the reaction Al(N(CH3)2)(acac)* → Al(N(CH3)2)* + acac* on Al-terminated Ni2Al3(10-11), acac: acetylacetonate by optB88-vdW//rev-vdW-DF2 (remark: this method puts whole depositions too far uphill) → reaction energy at infinite separation of the adsorbed species 0.22 eV
reaction AlH2(iPr-amd)* → AlH(iPr-amd)* + H* on Al/Cu-terminated θ-CuAl2(101), iPr-amd: N,N'-diisopropylacetamidinate by RPBE//rev-vdW-DF2 (remark: this method puts whole depositions too far uphill) → reaction energy at infinite separation of the adsorbed species -0.93 eV
bare wz-ZnO(10-10) slab, etch step *OH + *OH → *O + H2O(g) (H2O forming from OH and a neighbouring OH; once the site has reacted with 2 HF), periodic slab with a lateral area of 1.34 nm² by rev-vdW-DF2//r²SCAN+rVV10 (remark: not checked against measurements; other bonds change too; the initial surface may have a lower form) → reaction energy (to the separated products, at the best site found) 1.46 eV
*BH<sub>3</sub> → *BH<sub>2</sub> + *H on Rh(211) predosed with boron to 10.3 atoms nm⁻², simulation cell of 1.07 nm² in the surface plane by optB88-vdW//rev-vdW-DF2 (remark: not checked against measurements) → reaction energy at infinite separation of the adsorbed species -0.40 eV
reaction Ir(EtCp)(cod)* + O* → Ir(EtCp)* + cyclo[CH(O)CH2CH2CHCHCH2CH2CH]* on Ir(100), cod: 1,5-cyclooctadiene by rev-vdW-DF2 (remark: this method puts whole depositions too far uphill) → reaction energy at infinite separation of the adsorbed species -2.94 eV
AlH(CH<sub>3</sub>)<sub>2</sub>* → Al(CH<sub>3</sub>)<sub>2</sub>* + H* on RuAl(100), Al-terminated, 2.5 acac nm⁻² precoverage, 1.61 nm² cell, acac: acetylacetonate by RPBE//rev-vdW-DF2 (remark: this method puts whole depositions too far uphill) → reaction energy at infinite separation of the adsorbed species 0.48 eV
Zn(C<sub>2</sub>H<sub>5</sub>)<sub>2</sub>(a) → Zn(C<sub>2</sub>H<sub>5</sub>)(a) + C<sub>2</sub>H<sub>5</sub>(a) on the tungsten (110) surface by optB88-vdW//rev-vdW-DF2 (remark: this method puts whole depositions too far uphill) → reaction energy at infinite separation of the adsorbed species -0.72 eV
α-cristobalite SiO2(101) with 4.9 NH2 per nm², etch step (*O)SiF3 + HF(g) + HF(g) → *OH + HF(g) + SiF4(g) (HF breaking the last Si-O back bond, with a second HF as the proton's relay; once the site has reacted with 2 HF), 1.63 nm² cell by r²SCAN+rVV10 (remark: not checked against measurements; the surface is metastable, as it has a lower form) → net energy change from isolated reactants to isolated products 0.11 eV, reaction energy from separated reactants to separated products at the most favorable site found -0.06 eV, ΔE (separated reactants → adsorbed products) -1.06 eV
the reaction MoI4* + SiI3* → MoI3* + SiI4* on Si-terminated hexagonal MoSi2(10-11) by optB88-vdW//rev-vdW-DF2 (remark: this method puts whole depositions too far uphill; the surface itself rearranges; an adsorbate has partly split) → reaction energy at infinite separation of the adsorbed species 0.90 eV
bare bixbyite Y2O3(111), ligand transfer O* + SO2Cl2 → O-SO2Cl* + Cl*, which hands Cl to a top Y atom (originally bonded to 5 O), 1.94 nm² cell by r²SCAN+rVV10 (remark: not checked against measurements; the ligand ends on another atom) → reaction energy ΔE = E(product) − E(separated reactants), most favorable site found -4.51 eV
BPSG (Si<sub>28</sub>B<sub>6</sub>P<sub>4</sub>O<sub>75</sub> model, Si:B:P = 14:3:2), reaction B-O + H2S → B-SH + H-O of one molecule with one B-O bond, one site selected for a low-lying product, d(B–O) = 1.36 Å, ∠B–O–Si = 149°, attacked B with 3 O neighbors, leaving O with 1 B and 1 Si by rev-vdW-DF2 on r²SCAN+rVV10 geometries (remark: the same calculation in r2SCAN+rVV10 missed its lab check on reaction energies; the glass is a bond-switching model; other bonds change too) → overall reaction energy from the free gas molecule and guest-free glass to the product (negative if downhill) -0.03 eV
elementary dissociation Mo((CH<sub>3</sub>)<sub>3</sub>CN)2* → Mo((CH<sub>3</sub>)<sub>3</sub>CN)* + (CH<sub>3</sub>)<sub>3</sub>CN* on Mo<sub>5</sub>Si<sub>3</sub>(110) terminated by Si by r²SCAN+rVV10//rev-vdW-DF2 (remark: this method puts whole depositions too far uphill) → reaction energy at infinite separation of the adsorbed species -0.27 eV
amorphous Si3N4 with 4.3 F and 4.3 NH per nm², etch step (*N)2(*NH)SiF + HF(g) + NH3(g) → (*N)2SiF2···*NH2 + NH3(g) (HF adding across the Si-N back bond (to *NH), with NH3 as the proton's relay), at the Si that starts bonded to F at 1.59, N at 1.69, N at 1.80 and N at 1.84 Å, 1.16 nm² cell by rev-vdW-DF2//r²SCAN+rVV10 (remark: not checked against measurements; its edge-sharing tetrahedra may be unusually reactive; one patch of a glass that a learned potential made; one site of one small amorphous model; other bonds change too; the surface is metastable, as it has a lower form) → net energy change from isolated reactants to isolated products -2.67 eV, ΔE (separated reactants → adsorbed products) -3.36 eV, desorption energy E<sub>des</sub> of the volatile product 0.68 eV
the reaction SiH2Cl2* → SiHCl2* + H* on Si-terminated C54-TiSi2(111) precovered with 4.4 CH3CH(CH3)O per nm², 1.36 nm² cell by RPBE//rev-vdW-DF2 (remark: not checked against measurements; the surface itself rearranges; the layer rearranges into a lower form than its reference; an adsorbed state may be short-lived; the layer rearranges into a higher form than its reference, and a lower one may exist; the layer has a lower arrangement that the search missed; the search may have missed a lower arrangement of the layer) → reaction energy at infinite separation of the adsorbed species 1.59 eV
the reaction TaCp2* + H* → Ta(Cp)* + CpH* on N-terminated ε-TaN(10-11) by optB88-vdW//rev-vdW-DF2 (remark: this method puts whole depositions too far uphill) → reaction energy at infinite separation of the adsorbed species 0.41 eV
reaction Hf(N(CH3)2)3(NH2)(Cp)* + H* → Hf(N(CH3)2)2(NH2)(Cp)* + HN(CH3)2* on Hf/N-terminated HfN(100) by optB88-vdW//rev-vdW-DF2 (remark: this method puts whole depositions too far uphill) → reaction energy at infinite separation of the adsorbed species 0.03 eV